BaSrMgSi2O7 (space group P21), hole-type charge carriers by r²SCAN with spin–orbit coupling (remark: The holes are so heavy that they may hop rather than move in bands, which the calculation assumes) → (PF/τ)_max (300 K) 12 ×10¹⁰ W/(m K² s), (PF/τ)_max (600 K) 15 ×10¹⁰ W/(m K² s), (PF/τ)_max (900 K) 15 ×10¹⁰ W/(m K² s)
Cs2SnAs2 (space group Ibam), hole-type charge carriers by HSE06 with spin–orbit coupling → maximum power factor per unit relaxation time (PF/τ) for Seebeck magnitudes ≥ 100 μV/K at 300 K 4.1 ×10¹⁰ W/(m K² s)
Ba5P4 (space group Cmce), hole-type charge carriers by r²SCAN with spin–orbit coupling (remark: The undoped crystal's own electrons and holes change the coefficient by 10 μV/K or more up to 10¹⁸ per cm³ at 900 K, and the second set's often at heavier doping and lower temperature too. Those values hang on the gap, and on giving electrons and holes the same relaxation time. r2SCAN usually makes a gap too narrow. HSE06 gives these bands a gap of 1.52 eV) → (PF/τ)_max (300 K) 9.8 ×10¹⁰ W/(m K² s), (PF/τ)_max (600 K) 20 ×10¹⁰ W/(m K² s), (PF/τ)_max (900 K) 23 ×10¹⁰ W/(m K² s)
Zn2SnSiAs4 (space group I-4), electrons in the conduction band by HSE06 with spin–orbit coupling → (PF/τ)_max (300 K) 12 ×10¹⁰ W/(m K² s), (PF/τ)_max (600 K) 44 ×10¹⁰ W/(m K² s), (PF/τ)_max (900 K) 83 ×10¹⁰ W/(m K² s)
α-antimony telluride, hole-type charge carriers by r²SCAN with spin–orbit coupling (remark: The undoped crystal's own electrons and holes change the coefficient by 10 μV/K or more up to 10¹⁸ per cm³ at 300 K, up to 10¹⁹ at 600 K and up to 10²⁰ at 900 K, and the second set's often at heavier doping and lower temperature too. Those values hang on the gap, and on giving electrons and holes the same relaxation time. r2SCAN usually makes a gap too narrow. HSE06 gives these bands a gap of 0.05 eV) → (PF/τ)_max (300 K) 22 ×10¹⁰ W/(m K² s), (PF/τ)_max (600 K) 44 ×10¹⁰ W/(m K² s), (PF/τ)_max (900 K) 65 ×10¹⁰ W/(m K² s)
Mg2TeS (space group R3m), electrons in the conduction band by HSE06 with spin–orbit coupling → (PF/τ)_max (300 K) 2.0 ×10¹⁰ W/(m K² s), (PF/τ)_max (600 K) 5.6 ×10¹⁰ W/(m K² s), (PF/τ)_max (900 K) 12 ×10¹⁰ W/(m K² s)
MgZnSnF6 (space group P312), electrons in the conduction band by r²SCAN with spin–orbit coupling → maximum power factor per unit relaxation time (PF/τ) for Seebeck magnitudes ≥ 100 μV/K at 300 K 3.3 ×10¹⁰ W/(m K² s), maximum power factor per unit relaxation time (PF/τ) for Seebeck magnitudes ≥ 100 μV/K at 600 K 20 ×10¹⁰ W/(m K² s)
W7MoSe16 (space group P-6m2), hole-type charge carriers by HSE06 with spin–orbit coupling → (PF/τ)_max (300 K) 8.0 ×10¹⁰ W/(m K² s), (PF/τ)_max (600 K) 22 ×10¹⁰ W/(m K² s), (PF/τ)_max (900 K) 34 ×10¹⁰ W/(m K² s)
SrZnSi (space group P63/mmc), holes by r²SCAN with spin–orbit coupling (remark: The undoped crystal's own electrons and holes change the coefficient by 10 μV/K or more up to 10²⁰ per cm³ at 300 K, up to 10²⁰ at 600 K and up to 10²¹ at 900 K, and the second set's often at heavier doping and lower temperature too. Those values, of which some even have their sign reversed, hang on the overlap, and on giving electrons and holes the same relaxation time. r2SCAN can close a real gap. HSE06 gives these bands no gap) → (PF/τ)_max (300 K) 1.6 ×10¹⁰ W/(m K² s), (PF/τ)_max (600 K) 4.9 ×10¹⁰ W/(m K² s), (PF/τ)_max (900 K) 8.6 ×10¹⁰ W/(m K² s)
Mg2ZnN2 (space group C2/m), holes by r²SCAN with spin–orbit coupling (remark: The undoped crystal's own electrons and holes change the coefficient by 10 μV/K or more up to 10¹⁹ per cm³ at 900 K, and the second set's often at heavier doping and lower temperature too. Those values hang on the gap, and on giving electrons and holes the same relaxation time. r2SCAN usually makes a gap too narrow. HSE06 gives these bands a gap of 1.71 eV) → (PF/τ)_max (300 K) 38 ×10¹⁰ W/(m K² s), (PF/τ)_max (600 K) 45 ×10¹⁰ W/(m K² s), (PF/τ)_max (900 K) 42 ×10¹⁰ W/(m K² s)
Al3AsTe3 (space group Cm), electrons by HSE06 with spin–orbit coupling → (PF/τ)_max (300 K) 10 ×10¹⁰ W/(m K² s), (PF/τ)_max (600 K) 32 ×10¹⁰ W/(m K² s), (PF/τ)_max (900 K) 65 ×10¹⁰ W/(m K² s)
Mg2Ge2As3P (space group C2), electrons in the conduction band by r²SCAN with spin–orbit coupling → (PF/τ)_max (300 K) 24 ×10¹⁰ W/(m K² s), (PF/τ)_max (600 K) 67 ×10¹⁰ W/(m K² s), (PF/τ)_max (900 K) 98 ×10¹⁰ W/(m K² s)
CdInSbS (space group R3m), hole-type charge carriers by r²SCAN with spin–orbit coupling (remark: The undoped crystal's own electrons and holes change the coefficient by 10 μV/K or more up to 10¹⁹ per cm³ at 300 K, up to 10¹⁹ at 600 K and up to 10²⁰ at 900 K, and the second set's often at heavier doping and lower temperature too. Those values hang on the gap, and on giving electrons and holes the same relaxation time. r2SCAN usually makes a gap too narrow. HSE06 gives these bands a gap of 0.04 eV) → (PF/τ)_max (300 K) 4.0 ×10¹⁰ W/(m K² s), (PF/τ)_max (600 K) 8.7 ×10¹⁰ W/(m K² s), (PF/τ)_max (900 K) 18 ×10¹⁰ W/(m K² s)
CaAl2Si2 (space group P-3m1), electrons in the conduction band by HSE06 with spin–orbit coupling → maximum power factor per unit relaxation time (PF/τ) for Seebeck magnitudes ≥ 100 μV/K at 900 K 53 ×10¹⁰ W/(m K² s)
tetradymite-type Bi2Te2Se (space group R-3m), electrons in the conduction band by HSE06 with spin–orbit coupling → (PF/τ)_max (300 K) 3.7 ×10¹⁰ W/(m K² s), (PF/τ)_max (600 K) 9.6 ×10¹⁰ W/(m K² s), (PF/τ)_max (900 K) 20 ×10¹⁰ W/(m K² s)
Mg2SnSiAs4 (space group I-4), electrons in the conduction band by HSE06 with spin–orbit coupling → (PF/τ)_max (300 K) 12 ×10¹⁰ W/(m K² s), (PF/τ)_max (600 K) 42 ×10¹⁰ W/(m K² s), (PF/τ)_max (900 K) 74 ×10¹⁰ W/(m K² s)